Calculated properties

crystal & space group & functional & density of states at the Fermi energy [per eV per atom] \\
\hline
MgHfPt4Zn2 & P4/mmm & r²SCAN & 0.28 \\
niobium & P$\bar{1}$, No. 2 & r²SCAN & 1.06 \\